non-crystalline HfO<sub>2</sub> with 6.7 surface OH groups per square nanometer, reaction O-H* + Hf(NMe2)4 → O-Hf(NMe2)3* + HNMe2 (Hf(NMe2)4 = tetrakis(dimethylamido)hafnium) at a full inhibitor layer of dichlorodimethylsilane (bound by SiMe2Cl2 + H* → SiC2H6Cl* + HCl; 3.3 per nm²), surface cell area 1.19 nm² by ωB97M-V//r²SCAN+rVV10 (remark: not checked against measurements; a surface atom is drawn up, over an unknown barrier; one patch of a glass that a learned potential made) => E(adsorbed products) − E(separated reactants) 0.74 eV, ΔE<sub>r</sub> for non-interacting reactants going to non-interacting products 1.30 eV
clean (110) surface of tungsten, (cyclopentadienyl)tris(dimethylamido)zirconium adsorbed on a full inhibitor layer of butanethiol (bound by BuSH → C4H9S* + ½ H2; 6.1 per nm²), less one molecule per cell,, surface cell area 1.48 nm² by r²SCAN+rVV10 (remark: the reference layer relaxed to a lower form) => smallest separation between an C atom of the molecule and an H atom of an inhibitor 2.66 angstrom, height of the precursor Zr atom above the topmost heavy atom of the undisturbed layer 3.4 angstrom, q<sub>Bader</sub> of the adsorbed molecule 0.01 e
methylated amorphous SiO2 (a model of SiOCH), with 2.8 Si-CH3 and 1.4 OH per nm², carrying the product of O-H* + Mo(C6H6)2 → O-Mo(C6H6)(C6H6·H)*, H2 adsorbed, surface cell area 1.45 nm² by r²SCAN+rVV10 (remark: one patch of a glass that a learned potential made; the slab may have a lower form) => change in the surface-normal dipole moment per cell on adsorption, positive if its positive end is on the vacuum side 0.00 e Å, ZPE correction to the adsorption energy 0.05 eV, entropy change upon adsorption within the harmonic approximation, T = 250 °C, p = 1 bar -68 J/(mol K)
clean (100)-oriented TiN surface, reaction [C4H9S]* + GaMe3 → Me* + [C4H9S]GaMe2 (GaMe3 = trimethylgallium) at a full inhibitor layer of butanethiol (bound by BuSH → C4H9S* + ½ H2; 5.6 per nm²), less one molecule per cell,, 10 Pa gas pressure, 1.78 nm² cell by transition-state theory on rev-vdW-DF2//r²SCAN+rVV10 (remark: not checked against measurements; in the adsorbed product the ligand only bridges to the surface; the reference layer relaxed to a lower form; the separated products may be too high; with estimated vibrations) => Arrhenius activation energy for product desorption into the gas phase at 250 °C 1.17 eV, 250 °C desorption rate constant of the gaseous product, as log10(k/s⁻¹) 9.2